First-principles data

[r²SCAN with spin–orbit coupling] K2UTiO6 (space group Fm-3m): split-off energy Δso = 0.018 eV, valence-band spin splitting = 0.00 meV, spin-splitting coefficient αVB = 0.00 eV Å, conduction-band spin splitting Δc = 0.00 meV, spin-splitting coefficient αCB = 0.00 eV Å
[r²SCAN with spin–orbit coupling] orthorhombic MgScAlS₄ (space group Imma, No. 74): split-off energy Δso = 0.086 eV, valence-band spin splitting = 0.00 meV, spin-splitting coefficient αVB = 0.00 eV Å, conduction-band spin splitting Δc = 0.00 meV, spin-splitting coefficient αCB = 0.00 eV Å
[r²SCAN with spin–orbit coupling] Li2Ga2Se3S (space group C2): split-off energy Δso = 0.33 eV, valence-band spin splitting = 4 meV, spin-splitting coefficient αVB = 0.14 eV Å, conduction-band spin splitting Δc = 0.00 meV, spin-splitting coefficient αCB = 0.09 eV Å
[r²SCAN with spin–orbit coupling] GeSi15 (space group P1): split-off energy Δso = 0.063 eV, valence-band spin splitting = 0.00 meV, conduction-band spin splitting Δc = 0.00 meV
[r²SCAN with spin–orbit coupling] triclinic CdGa₂SeS₃ (space group P1, No. 1): split-off energy Δso = 0.16 eV, valence-band spin splitting = 9 meV, spin-splitting coefficient αVB = 0.17 eV Å, conduction-band spin splitting Δc = 0.00 meV, spin-splitting coefficient αCB = 0.09 eV Å
[r²SCAN with spin–orbit coupling] cubic ordered Mg₀.₇₅Hg₀.₂₅Se (space group P-43m, No. 215): split-off energy Δso = 0.35 eV, valence-band spin splitting = 0.00 meV, conduction-band spin splitting Δc = 0.00 meV
[r²SCAN with spin–orbit coupling] antiperovskite Mg₃BiN: split-off energy Δso = 1.42 eV, valence-band spin splitting = 0.00 meV, spin-splitting coefficient αVB = 0.00 eV Å, conduction-band spin splitting Δc = 0.00 meV, spin-splitting coefficient αCB = 0.00 eV Å
[r²SCAN with spin–orbit coupling] chalcopyrite MgSnAs2 (space group I-42d): split-off energy Δso = 0.30 eV, valence-band spin splitting = 1 meV, spin-splitting coefficient αVB = 0.10 eV Å, conduction-band spin splitting Δc = 0.00 meV, spin-splitting coefficient αCB = 0.06 eV Å
[r²SCAN with spin–orbit coupling] cubic ordered In₀.₂₅Al₀.₇₅P (space group P-43m, No. 215): split-off energy Δso = 0.090 eV, valence-band spin splitting = 0.00 meV, conduction-band spin splitting Δc = 0.00 meV
[r²SCAN with spin–orbit coupling] rhombohedral ordered Mg₂Ge₀.₅Si₀.₅ (space group R-3m, No. 166): split-off energy Δso = 0.12 eV, valence-band spin splitting = 0.00 meV, spin-splitting coefficient αVB = 0.00 eV Å, conduction-band spin splitting Δc = 0.00 meV, spin-splitting coefficient αCB = 0.00 eV Å
[r²SCAN with spin–orbit coupling] trigonal SrCa₂Se₃ (space group P-3m1, No. 164): split-off energy Δso = 0.40 eV, valence-band spin splitting = 0.00 meV, spin-splitting coefficient αVB = 0.00 eV Å, conduction-band spin splitting Δc = 0.00 meV, spin-splitting coefficient αCB = 0.00 eV Å
[r²SCAN with spin–orbit coupling] rhombohedral Ba₃LaYS₆ (space group R-3c, No. 167): split-off energy Δso = 0.12 eV, valence-band spin splitting = 0.00 meV, spin-splitting coefficient αVB = 0.00 eV Å, conduction-band spin splitting Δc = 0.00 meV, spin-splitting coefficient αCB = 0.00 eV Å